formula; space group; case; theory; remark; result
orthorhombic ordered Sn₀.₅Ge₀.₅O₂; Cmmm; -; HSE06; -; V/N 11 A^3/atom
hexagonal HfInZr₆; P6̄m2; neutral Ne in an interstitial position, 24-atom cell; HSE06; -; mean density of states in a window of roughly ±0.4 eV centred on E_F 0.600 states/eV per atom
hexagonal Ir₂Sn₃Ti₃; P6̄2m; Ti-site Zr, 1 in 9; rev-vdW-DF2; doubtful: it includes the strain energy of another functional's geometry; substitutional energy -0.2 eV
trigonal Pt₂S₂SeTe; P3m1; Te-site Sb (site 2 of 2), 1 in 6; r²SCAN+rVV10; -; substitutional energy 0.0 eV
orthorhombic CaClCsFH; Pmmm; -; r2SCAN; doubtful: the cell and its end members may not have kept one structure; ΔE_mix vs. P4/mmm CsCaHF₂ and P4/mmm CsCaHCl₂ 54.02 meV atom⁻¹
orthorhombic BiSbSe₃; Pmn2₁; -; r²SCAN+D3(BJ); -; "a 4.052 Å; cell length b 12.06 Å; length of lattice vector c 11.53 Å; mass density 6.694 g/cc; mean distance to the closest neighbouring atom 2.700 Å; average layer-to-layer distance 6.030 Å"
(110)-oriented tetragonal CuGa₄Y₅ surface; P4/mmm; 7.4 Å film; HSE06; -; computed band gap 0.0 eV
(001)-oriented monoclinic CsSe₃Te surface; P2₁/c; 6.5 Å film; v2-sregTM; -; ionization energy 3.9 eV